Simulation summary

compound, space group, case, theory, result
TiGeO3, R-3, -, Boltzmann equation in r2SCAN+U+rVV10, "coherence fraction κ_C/κ_L at 300 K (r2SCAN+U, BTE) 3.32 %; average frequency-normalised phonon broadening at 300 K from r2SCAN+U Boltzmann transport calculations 3.27 %; r2SCAN+U+rVV10 mean lattice thermal conductivity κ_l at 300 K 11.9 W/mK"
Zn2SnS4, I-4, -, evGW0 from r2SCAN, smallest direct gap from eigenvalue self-consistent GW0 3.17 eV
Bi4Te5S, Cm, -, an optimally tuned hybrid (PBE-based), tuned fraction of short-range exact exchange 20.9 %; WF spread Ω for the orbital used to tune the hybrid 5.33 Å²
orthorhombic FeGaO3, -, -, r2SCAN+U, formation energy from the elements -1.93 eV atom⁻¹
monoclinic SrMgCl4, "P2/c, no. 13", -, DFT-HSE06, calculated lowest direct bandgap 6.54 eV
tetragonal Ba2CuGe2O7, "P-421m, no. 113", -, r2SCAN+U, bulk modulus 83 GPa
tetragonal ordered Mg0.5Cd0.5GeP2, "I-4, no. 82", "temperature: 300, grain: 20, mass of: Cd, mass: 24.3", "Boltzmann equation in the hybrid HSE06, with Cd's mass set to 24.3", HSE06 mean phonon thermal conductivity κ_ph from the Boltzmann transport equation for 20 nm grains at 300 K with the mass of one atomic species altered 4.30 W/mK
ε-FeSi, -, "(100) surface, spin polarization neglected", DFT-PBEsol, work function φ 4.64 eV